DFT results

The (100) face of Zr2N2O (I4/mmm) (8.0 Å thick film) was studied in HSE, where its E_vac − E_CBM equals 2.00 eV.